First-principles data

olivine-type ErGeNaO4 by r²SCAN shifted to the HSE06 gap -> refractive index n_a at 589 nm 1.75, refractive index along the b axis at 589 nm 1.73, refractive index at 589 nm for light polarized along c 1.74